Compound & Space group & Case & Method & Remark & Result \\
\hline
KLaTiO4 & P4/nmm & (001) surface, ending in K over O, from the bulk band edges & r²SCAN & - & VBM depth below vacuum 3.96 eV \\
MoₓNb₁₋ₓSe₂ (x = 0.25) & R3m & random solid solution & r²SCAN+rVV10 & - & mixing enthalpy 9.8 meV/atom; regular-solution interaction parameter 0.157 eV per shared site; net spin moment ms 0.08 μ_B/atom; calculated density 6.38 g/cm3; relative volume of mixing ΔV_mix/V_Vegard -0.8 % \\
MgCr₂Se₄(100) & Fd3̄m & top layer half a layer of Mg, then 2 Se, from the bulk band edges & HSE06 & - & electron affinity (EA) 4.41 eV \\
Zr₂Te₃(0001) & R3̄ & top layer half a layer of Zr, then 3 Te & r²SCAN+rVV10 & - & E_vac − EF 3.51 eV \\
Cs₂SO₄ (caesium sulphate) & Pnma & Cs-site Ba, on the 4c site with fractional coordinates (0.01, 0.25, 0.2) & r²SCAN with HSE06 band edges & further charges may be stable & zero-phonon line energy E_ZPL for capture of a hole by the defect with charge 0 5.34 eV; reorganization energy for hole capture by the q = 0 defect 3.67 eV; average phonon energy for hole capture in charge state 0 55 meV; HR factor S, lower limit (h⁺ capture, charge state 0) 66.9; classical barrier ΔEb for non-radiative hole capture in the 0 charge state 0.19 eV; emission maximum assuming radiative hole capture by a center of charge 0 1.67 eV \\
double perovskite La₂ZnRhO₆(010) & - & top layer half a layer of O, then half a layer of O, La, O, ZnRh, O, La, 2 O, 2 O and La & r²SCAN & - & m_loc of the uppermost Rh sites 0.73 Bohr magnetons \\
ScMnFe(001) & Imma & top layer half a layer of Mn, then Sc & r²SCAN & - & isotropic part of the surface stress tensor (positive for tension) 2.1 N/m \\
BaAl₄S₇ & Pmn2₁ & Al vacancy, Wyckoff 4b, (x, y, z) = (0.25, 0.18, 0.42) & HSE06 & - & (-/3-) charge transition level above the VBM 2.16 eV; (-/3-) charge transition level below the CBM 1.99 eV \\
hexagonal antiperovskite Ba3SbN & P63/mmc & C on Sb's site & r²SCAN+rVV10 with HSE06 band edges & - & zero-phonon line energy E_ZPL for capture of a hole by the defect with charge -1 0.89 eV; reorganization energy for hole capture by the q = -1 defect 0.34 eV; average phonon energy for hole capture in charge state -1 28 meV; classical barrier ΔEb for non-radiative hole capture in the -1 charge state 0.23 eV; emission maximum assuming radiative hole capture by a center of charge -1 0.55 eV; emission linewidth at 300 K for hole capture by the -1 charge state 0.32 eV \\
LaBN2 & P-1 & (001) surface, ending in LaN over N, from the bulk band edges & HSE06 & - & VBM depth below vacuum 3.40 eV \\
BiZn2VO6 & P-1 & Mo on V's site & HSE06 & - & (+/0) charge transition level above the VBM 3.35 eV; (+/0) charge transition level below the CBM 0.70 eV \\
AgCuCdSnSe₄ & I4̄ & Se-site N & r²SCAN+rVV10 with HSE06 band edges & - & (0/-) charge transition level above the VBM 0.03 eV; (0/-) charge transition level below the CBM 0.58 eV \\